Simulation summary

compound & space group & case & method & remark & result \\
\hline
HfZrO4 & Pc & Al on Hf's site next to a vacancy of O, an ordered alloy, in its lowest form at each charge & r²SCAN & not checked against measurements & relaxation volume (charge 0) -7.1 Å³ \\
cubic boron arsenide & - & As-site vacancy (VAs), lowest formation energy configuration for each q & r²SCAN & the same atoms are lower as another defect; not checked against measurements & relaxation volume (charge 0) -2.0 Å³; slope of the formation energy with tensile biaxial strain in the (001) plane (charge 0, minimum over orientations) 9 meV/%; slope of the formation energy with tensile biaxial strain in the (001) plane (charge 0, maximum over orientations) 37 meV/%; slope of the formation energy with tensile strain under uniaxial stress along [110] (charge 0, minimum over orientations) -29 meV/%; slope of the formation energy with tensile strain under uniaxial stress along [110] (charge 0, maximum over orientations) 37 meV/% \\